Computed values

amorphous In-Ga-Zn oxide (In:Ga:Zn = 2:1:2), Zn atom (bonded to 4 O; 2.56 Å from the defect) at interstitial H (charge +1; as a hydroxyl; nearest metals Zn at 2.4 Å, In at 2.5 Å, Ga at 2.5 Å, Ga at 2.5 Å and Zn at 2.6 Å) / r2SCAN (remark: such values missed their lab check; a learned potential made the glass) / nuclear quadrupole coupling constant C_Q of ⁶⁷Zn -20.6 MHz / quadrupolar asymmetry parameter ηQ 0.77
reaction MoH2Cp2(g) + 2 NH3(g) → Mo(s) + 4 C2H4(g) + 2 HCN(g) / RPBE//rev-vdW-DF2 (remark: this method missed its lab check, putting depositions too far uphill) / electronic energy change of the reaction, ΔE 2.99 eV / ΔG_rxn (200 °C, each gas at 1 bar) 0.18 eV / ΔG_rxn (300 °C, each gas at 1 bar) -0.37 eV / ΔG_rxn (400 °C, each gas at 1 bar) -0.91 eV
alpha-calcium fluoride, hydrogen interstitial neighboring a calcium monovacancy, in its lowest form at each charge / r2SCAN (remark: the supercell may bias an open shell's anisotropy; not checked against measurements) / minimum dE_f/dε over defect orientations for biaxial tensile strain in the (001) plane, charge state 0 -117 meV/% / biaxial strain coefficient of the defect formation energy ((001) plane, tensile positive), highest value over all orientations, charge state 0 14 meV/% / dE_f/dε for uniaxial stress ∥ [110] (ε > 0 in tension, q = 0, min. over orientations) -33 meV/% / dE_f/dε for uniaxial stress ∥ [110] (ε > 0 in tension, q = 0, max. over orientations) 5 meV/%
B2 LuMg in Pm3̄m, #221 / r2SCAN / a-axis length 3.717 angstrom [measured: a = 3.7 Å (CsCl type)]